{"formula": "YCuOSe", "sg": "R-3m", "xc": "LDA", "calculated density [g cm⁻³]": 6.53}
{"formula": "K₂BF₆H", "sg": "R3m, no. 160", "xc": "r2SCAN+rVV10", "calculated density [g cm⁻³]": 2.49, "energy above the convex hull of competing phases [meV/atom]": 70, "E_coh per atom [eV per atom]": 4.47}
{"formula": "Hg₃SiO₂F₆", "sg": "P3̄m1, no. 164", "xc": "r2SCAN+D4", "calculated density [g cm⁻³]": 6.64, "energy above the convex hull of competing phases [meV/atom]": 50}
{"formula": "Li5Sr2Cu3N4", "sg": "Pmmm", "xc": "r2SCAN", "calculated density [g cm⁻³]": 3.95, "energy above the convex hull of competing phases [meV/atom]": 38, "E_coh per atom [eV per atom]": 3.46, "electronic DOS g(E_F) [per eV per atom]": 0.02}
{"formula": "Rh₂LiSi₂", "sg": "I4/mmm, no. 139", "xc": "r2SCAN", "calculated density [g cm⁻³]": 5.78, "energy above the convex hull of competing phases [meV/atom]": 35, "E_coh per atom [eV per atom]": 5.10, "electronic DOS g(E_F) [per eV per atom]": 0.42}
{"formula": "GeOCl₂", "sg": "Cmc2₁, no. 36", "xc": "r2SCAN", "calculated density [g cm⁻³]": 2.31, "energy above the convex hull of competing phases [meV/atom]": 36, "E_coh per atom [eV per atom]": 3.66}
{"formula": "CuSc₂C", "sg": "P6₃/mmc, no. 194", "xc": "PBE", "calculated density [g cm⁻³]": 4.29, "energy above the convex hull of competing phases [meV/atom]": 106, "E_coh per atom [eV per atom]": 5.20, "electronic DOS g(E_F) [per eV per atom]": 0.72}
{"formula": "K₄OI₂", "sg": "I4/mmm, no. 139", "xc": "r2SCAN+rVV10", "calculated density [g cm⁻³]": 3.01, "energy above the convex hull of competing phases [meV/atom]": -9, "E_coh per atom [eV per atom]": 2.88}
{"formula": "LaNiSiH", "sg": "P3m1", "xc": "r2SCAN", "calculated density [g cm⁻³]": 5.86, "E_coh per atom [eV per atom]": 4.56, "electronic DOS g(E_F) [per eV per atom]": 0.577}
{"formula": "W₂AlLi₃O₉", "sg": "P3c1, no. 158", "xc": "r2SCAN", "calculated density [g cm⁻³]": 6.43, "energy above the convex hull of competing phases [meV/atom]": 26, "E_coh per atom [eV per atom]": 5.86}
{"formula": "Ga₃Mg₅", "sg": "P3̄1m, no. 162", "xc": "r2SCAN", "calculated density [g cm⁻³]": 3.23, "energy above the convex hull of competing phases [meV/atom]": 229, "E_coh per atom [eV per atom]": 2.06, "electronic DOS g(E_F) [per eV per atom]": 0.38}
{"formula": "ordered Sr₀.₅Ca₀.₅Pt", "sg": "Amm2, no. 38", "xc": "PBEsol", "calculated density [g cm⁻³]": 8.95, "electronic DOS g(E_F) [per eV per atom]": 0.18}
{"formula": "TaRbB₂O₆", "sg": "Cm, no. 8", "xc": "r2SCAN", "calculated density [g cm⁻³]": 4.49, "E_coh per atom [eV per atom]": 6.59}
{"formula": "Na2TiOBr4", "sg": "Imm2", "xc": "rev-vdW-DF2", "calculated density [g cm⁻³]": 3.39, "energy above the convex hull of competing phases [meV/atom]": 109}
{"formula": "LiN3", "sg": "C2/m", "xc": "r2SCAN+D4", "calculated density [g cm⁻³]": 1.93, "measured": "density = 1.83 g/cm³ (monoclinic)"}
{"formula": "CoNi₃O₄", "sg": "I4/mmm, no. 139", "xc": "r2SCAN+U", "calculated density [g cm⁻³]": 6.69, "energy above the convex hull of competing phases [meV/atom]": 5}
{"formula": "Mg₄KAs₃", "sg": "P4/mmm, no. 123", "xc": "r2SCAN", "calculated density [g cm⁻³]": 2.94, "E_coh per atom [eV per atom]": 2.83}
{"formula": "FeAsTe", "sg": "P2₁/c, no. 14", "xc": "r2SCAN", "calculated density [g cm⁻³]": 7.94, "energy above the convex hull of competing phases [meV/atom]": 111, "E_coh per atom [eV per atom]": 3.27, "electronic DOS g(E_F) [per eV per atom]": 0.04, "measured": "density = 7.98 g/cm³ (arsenopyrite type, 298 K, X-ray density)"}
{"formula": "In₂Na₄K", "sg": "Pmmn, no. 59", "xc": "r2SCAN+rVV10", "calculated density [g cm⁻³]": 2.54, "energy above the convex hull of competing phases [meV/atom]": 38, "E_coh per atom [eV per atom]": 1.64, "electronic DOS g(E_F) [per eV per atom]": 0.43}
{"formula": "K₂C₂O₅", "sg": "Amm2, no. 38", "xc": "r2SCAN", "calculated density [g cm⁻³]": 2.32, "E_coh per atom [eV per atom]": 5.11}
{"formula": "Na₅As₂H", "sg": "Amm2, no. 38", "xc": "r2SCAN", "calculated density [g cm⁻³]": 2.30, "energy above the convex hull of competing phases [meV/atom]": 61, "E_coh per atom [eV per atom]": 2.12}
{"formula": "VTa₂Li₃O₉", "sg": "P3c1, no. 158", "xc": "r2SCAN", "calculated density [g cm⁻³]": 6.32, "energy above the convex hull of competing phases [meV/atom]": 44, "E_coh per atom [eV per atom]": 6.16}
{"formula": "InSCl", "sg": "Pmmn, no. 59", "xc": "r2SCAN+rVV10", "calculated density [g cm⁻³]": 4.23, "E_coh per atom [eV per atom]": 3.41}
{"formula": "Ir₂Ti₃B₂", "sg": "Cmmm, no. 65", "xc": "r2SCAN", "calculated density [g cm⁻³]": 10.75, "energy above the convex hull of competing phases [meV/atom]": 5, "E_coh per atom [eV per atom]": 6.83, "electronic DOS g(E_F) [per eV per atom]": 0.49}
{"formula": "MgCaC", "sg": "P4/nmm, no. 129", "xc": "r2SCAN+rVV10", "calculated density [g cm⁻³]": 2.73, "E_coh per atom [eV per atom]": 3.74}
{"formula": "AlMgBO₄", "sg": "Pnma, no. 62", "xc": "r2SCAN", "calculated density [g cm⁻³]": 3.47, "energy above the convex hull of competing phases [meV/atom]": -8, "E_coh per atom [eV per atom]": 6.28, "measured": "density = 3.42 g/cm³ (sinhalite, specific gravity of mineral)"}
{"formula": "Bi₂HgPo₄", "sg": "R3̄m, no. 166", "xc": "optB86b-vdW", "calculated density [g cm⁻³]": 9.93, "energy above the convex hull of competing phases [meV/atom]": 20, "electronic DOS g(E_F) [per eV per atom]": 0.20}
{"formula": "LaVO4", "sg": "P21/c", "xc": "r2SCAN", "calculated density [g cm⁻³]": 5.04, "energy above the convex hull of competing phases [meV/atom]": 10, "E_coh per atom [eV per atom]": 6.60}
{"formula": "Zn2NBr", "sg": "Pna21", "xc": "r2SCAN+rVV10", "calculated density [g cm⁻³]": 5.29, "energy above the convex hull of competing phases [meV/atom]": -101, "E_coh per atom [eV per atom]": 2.93}
{"formula": "Sn₂Zn₂La", "sg": "I4/mmm, no. 139", "xc": "r2SCAN", "calculated density [g cm⁻³]": 7.15, "electronic DOS g(E_F) [per eV per atom]": 0.24}
{"formula": "Bi₂Pb₅O₄F₈", "sg": "Imm2, no. 44", "xc": "r2SCAN+rVV10", "calculated density [g cm⁻³]": 8.59, "energy above the convex hull of competing phases [meV/atom]": 84, "E_coh per atom [eV per atom]": 4.11}
{"formula": "RhI₃", "sg": "P1̄, no. 2", "xc": "r2SCAN+rVV10", "calculated density [g cm⁻³]": 6.30, "energy above the convex hull of competing phases [meV/atom]": 53, "E_coh per atom [eV per atom]": 2.85, "measured": "RhI3 (monoclinic, C2/m): density = 6.4 g/cm³ (298 K)"}